With PBEsol, we obtain for the band of the antisymmetric Si-O stretch of O bonded to two Si (one mode per cell) at the reacting site before the step O-SiMe3* + AlCl3 → O-AlCl2* + SiMe3Cl (earlier: SiMe3(NMe2) binds at O-H and loses NMe2 as HNMe2) on α-cristobalite SiO$_2$(101) surface with 4.9 single silanol groups per nm² (1.6 nm² surface cell) (remark: not checked against measurements) a surface-normal component of the infrared intensity per cell of 400 km/mol.